crystal & symmetry & case & functional & remark & result \\
\hline
amorphous InGaZnO4 (cooled at 270 K/ps) & - & O atom (neighbours Ga at 1.98 Å (which has 5 O), In at 2.07 Å (4 O), In at 2.08 Å (5 O); 3.18 Å from the defect) at an O vacancy (charge +2; the missing O was bonded to 2 In, 1 Ga and 1 Zn; nearest metals In at 2.3 Å, Zn at 2.5 Å, In at 3.0 Å, Ga at 3.3 Å and Ga at 3.4 Å) & HSE06 on r2SCAN geometries & such values missed their lab check; a learned potential made the glass; includes a lasting rearrangement of the glass & quadrupole coupling C_Q of ¹⁷O 5.71 MHz; field-gradient asymmetry η 0.39 \\
reaction H$_2$O* + I* → HI* + OH* on the Al/Ir-terminated IrAl(110) surface & - & - & r2SCAN+rVV10//rev-vdW-DF2 & not checked against measurements & reaction energy (each species adsorbed separately) 1.24 eV \\
first transition state in the aqueous cleavage of the Si-N bond of Si(OSiH3)(NH2)2-NHSiH3 (a cluster model of silicon oxynitride) by HF2⁻ & - & 3 further explicit waters, etchant at 1 mol/L, associative path; at this point: Si-F forms & ωB97M-V/SMD//B3LYP-D4 & - & Si-N Wiberg bond order (bond to the leaving group) 0.82; intrinsic atomic orbital charge on the central Si 1.82 e; intrinsic atomic orbital charge on the leaving N -1.19 e; Si-F Wiberg bond order (forming bond) 0.10 \\
gaseous Mn(CO)2 & - & name: dicarbonylmanganese & CCSD(T)//ωB97X-D3(BJ) & a large triples correction; spin-contaminated & adiabatic ionization energy 6.53 eV \\
hydrogen at the Σ5 (210)[001] symmetric tilt grain boundary in bcc tungsten & - & most stable interstitial site, one solute atom per 0.90 nm² & r2SCAN meta-GGA & this method missed its lab check & segregation energy from an interstitial site in bulk W (negative if bound) -1.03 eV \\
threefold-coordinated Si atom with one dangling bond and three C neighbours, near the interface between Al$_2$O$_3$ and 4H-SiC(0001) & - & 0.8 Å into the 4H-SiC from interface 1, the Si face, (0001), of 4H-SiC against Al2O3, total charge +1, reaction: Si-H + H in a bond of the channel → bare Si + H2 & HISS & one path at one site in one model; an end point may not be fully relaxed; more than one step, with one saddle converged; the same calculation in HSE06 missed its lab check & forward barrier 0.13 eV \\
clean TiSi$_2$(001) with the C54 structure & - & full inhibitor layer of acetylacetone (enol) (bound by Hacac → C5H7O2* + H*), 1.57 nm² cell, 2.6 molecules per nm² & r2SCAN+rVV10 & this method missed its lab check on layers' densities and losses; the slab has a lower form & mean reaction energy per molecule -2.88 eV; reaction energy of putting back the most weakly held molecule -2.86 eV \\
O vacancy near the nitrided SiO$_2$/4H-SiC interface (polar faces) & - & 5.5 Å into the amorphous SiO2 from interface 1, the Si face, (0001), of 4H-SiC against nitrided SiO2, at a site bonded to 2 Si, Fermi level at the VBM of 4H-SiC, against O2 molecules & HISS & one site in one model; not checked against measurements & formation energy (charge 0) 6.24 eV \\
(0001) face of beta-Si$_3$N$_4$ carrying 6.0 NH$_2$ sites and 6.0 NH sites per nm² & - & band of the symmetric N-H stretch of weakly hydrogen-bonded NH2 bonded to Si (one mode per cell) at the reacting site before the step N-H* + SiH2I2 → N-SiH2I* + HI, 1.5 nm² cell & rev-vdW-DF2 & - & mean length of the stretching bonds 1.021 Å \\
clean platinum (111) surface & - & full inhibitor layer of ethanol (bound by EtOH → C2H5O* + ½ H2), 1.67 nm² cell, 4.2 molecules per nm² & r2SCAN+rVV10 & - & work function 4.47 eV \\
RhO(EtCp) adsorbed on Rh(211) & - & - & rev-vdW-DF2 & a bond is so stretched that an adsorbate may be little more than its pieces & net Bader charge on the adsorbate -0.69 e; work function change on adsorption (one adsorbate per 1.07 nm²) -0.67 eV; highest harmonic wavenumber of the adsorbate 3095 cm-1 \\
wurtzite GaN & P6$_3$mc, No. 186 & interstitial Ir (Ir$_\text{i}$), net spin 0 μB at charge +1 and 1 μB at charge 0 & DD-r2SCAN & - & mass-weighted displacement ΔQ between the charge states (+1/0) 7.77 amu^½ Å; largest displacement of an atom between the charge states (+1/0) 0.49 Å \\
native oxide of molybdenum, modeled as amorphous MoO$_3$ with 4.1 OH per nm² & - & reaction O-H* + Ru(acac)3 → O-Ru(acac)2* + Hacac (Ru(acac)3 = tris(acetylacetonato)ruthenium), 1.46 nm² cell & HSE06-D3(BJ)//r2SCAN+rVV10 & r2SCAN+rVV10 missed its lab check on barriers; an electron probably moves on adsorption; from a constrained structure, not a true saddle; one patch of a glass that a learned potential made; the adsorbed molecule is an ion & activation barrier (from the adsorbed state) 1.42 eV \\
Ca-doped monoclinic HfO$_2$ (P21/c) with Ca on 3.12% of cation sites and charge-compensating vacancies on 1.56% of O sites & - & clamped to the polar phase's (111) plane at +3% biaxial strain, in its own lowest orientation, one quasi-random Hf31CaO63 cell & r2SCAN+rVV10 & not checked against measurements & shortest edge of the pseudocubic cell 4.968 Å; middle edge of the pseudocubic cell 5.136 Å; longest edge of the pseudocubic cell 5.325 Å \\
Al$_2$O$_3$ (amorphous, 7.2 surface OH per nm²) & - & surface Al atom (bonded to 5 O, and to N of the adsorbate; 1.9 Å below the adsorbate-free surface's top heavy atom) beside intact adsorbed imidazole, coverage 0.90 per nm² & r2SCAN ΔSCF on r2SCAN+rVV10 geometries & one small patch, and a learned potential made the glass; the surface is metastable, as it has a lower form; its calibration, in a metal, may not carry over & core-level Al 2p3/2 binding energy (from the vacuum level of the adsorbate-free surface, calibrated to one measured line) 79.66 eV \\
m-HfO$_2$ & - & interstitial Ir (Ir$_\text{i}$), net spin 0 μB at charge +3 and 1 μB at charge +2 & HSE06 hybrid DFT & - & transition level above valence band (+3/+2) 1.93 eV; transition level below conduction band (+3/+2) 3.79 eV \\